Q: What does hybrid DFT (HSE06) give for the (010) surface plane of ordered Sc0.4In0.2Ga0.4N (space group C2/m) (film thickness 9.0 Å)?
A: The electron affinity is 2.19 eV.

Task: estimate the HSEsol result for a 2D form of ordered HfPtS1.5Se2.5 (remark: doubtful).
Answer: electron affinity 4.80 eV

Q: What does DFT (r2SCAN) give for the (100) surface plane of K2NiF4-type Ca2SiO4 (film thickness 5.3 Å)?
A: The electron affinity is 1.46 eV.

Task: estimate the r2SCAN+D3(BJ) result for a 2D form of Al3B5N5P3 (space group Cm) (2 ML) (remark: doubtful: the cell may not be fully relaxed).
Answer: electron affinity 4.07 eV

Q: What does DFT (LDA) give for a sheet of Sb2Te3 (space group P-3m1) (3 layers)?
A: The electron affinity is 4.61 eV.

Task: estimate the HISS result for a 2D form of ScSe2.
Answer: electron affinity 4.05 eV

Q: What does r2SCAN+rVV10 give for the (110) surface plane of CaAg2TeSe4 (space group Imma) (film thickness 11.3 Å)?
A: The electron affinity is 4.88 eV.

Task: estimate the TM result for the (11-20) surface plane of RbNaTlBi (space group R3m) (film thickness 10.6 Å).
Answer: electron affinity 2.36 eV